First-principles data

According to r²SCAN, a neutral Ge vacancy (site 11 of 14) in SnGe7 (space group Pm) (32-atom cell) has a DOS within ~0.4 eV of E_F of 0.162 states/eV per atom.
At the r2SCAN+SOC level, a neutral La interstitial in La6IrP2Se3 (space group P-1) (36-atom cell) shows a DOS within ~0.4 eV of E_F of 0.498 states/eV per atom.
According to optPBE-vdW, a neutral W-on-Hf antisite (site 1 of 2) in Hf2WIrO8 (space group Cmm2) (24-atom cell) has a DOS within ~0.4 eV of E_F of 0.372 states/eV per atom.
According to LDA, MgCo2P2 (space group No. 139) has a DOS within ~0.4 eV of E_F of 0.555 states/eV per atom.